First-principles data

CrTaC2 [R-3m]; MACE-MPA-0 (machine-learned potential); G_Hill 154.2 GPa; isotropic Young's modulus in the Voigt–Reuss–Hill (VRH) scheme 390.8 GPa; C11 466.0 GPa; C12 163.2 GPa; C13 187.4 GPa; C33 515.8 GPa
Ru₂PtAg intermetallic [P3m1]; MACE-MPA-0 (machine-learned potential); G_Hill 86.83 GPa; isotropic Young's modulus in the Voigt–Reuss–Hill (VRH) scheme 229.6 GPa; C11 432.8 GPa; C12 163.6 GPa; C13 114.5 GPa; C33 317.4 GPa